Calculated properties

At the LAK on r²SCAN geometries level, an O atom (bonded to 1 In and 2 Zn at 1.89 to 2.05 Å) in amorphous InGaZnO4 (a-InGaZnO4) (defect-free quenched configuration #1) (remark: such values missed their lab check; a learned potential made the glass; the sign means little, as η is near 1) shows a C_Q(¹⁷O) of -4.92 MHz.